DFT results

When an O atom (bonded to 1 Ga and 2 Zn; 3.33 Å from the defect) at an O vacancy (charge 0; the missing O was bonded to 2 Ga and 1 Zn; nearest metals Ga at 1.2 Å, Ga at 1.6 Å, Zn at 2.5 Å, Ga at 3.1 Å and Ga at 3.3 Å) in amorphous gallium-zinc oxide (5:1 Ga:Zn) is calculated with HSE06 on r2SCAN geometries (remark: such values missed their lab check; a learned potential made the glass), the ¹⁷O NMR quadrupolar coupling parameter C_Q is 5.19 MHz.
We ran HSE06 on r2SCAN geometries on a Zn atom (bonded to 4 O; 3.39 Å from the defect) at interstitial H (charge +1; as a hydroxyl; nearest metals Zn at 2.4 Å, Ga at 2.4 Å, Zn at 2.6 Å, In at 2.7 Å and Ga at 3.3 Å) in amorphous In-Ga-Zn oxide (In:Ga:Zn = 1:1:4) (remark: such values missed their lab check; a learned potential made the glass; includes a lasting rearrangement of the glass) and found that its C_Q(⁶⁷Zn) is 34.1 MHz.